Simulation summary

wurtzite AlN, Si_Al-N_i pair, charge 0, Cs symmetry / PBEsol at r2SCAN's lattice / d(N–N) at the defect: 1.468 angstrom / shortest Si–N bond length at the defect: 1.661 angstrom
uncovered (110) face of tungsten, N atom (bonded to N and O, and to 2 W of the surface) of intact adsorbed N2O, coverage 0.88 per nm² / r2SCAN+rVV10 (remark: at best metastable, as a reacted form is lower) / nitrogen–nitrogen bond length: 1.39 angstrom / interatomic distance between bonded N and O atoms: 1.44 angstrom / closest N–W contact distance to the surface: 2.11 angstrom / longest N–W bond length to the surface: 2.17 angstrom / vertical position with respect to the top non-H surface atom prior to adsorption: 1.5 angstrom